Simulation summary

formula  system  theory  computed band gap [eV]
CsGaS2-mC16  (001) surface plane, 16.6 Å film  HSE06@PBE  3.7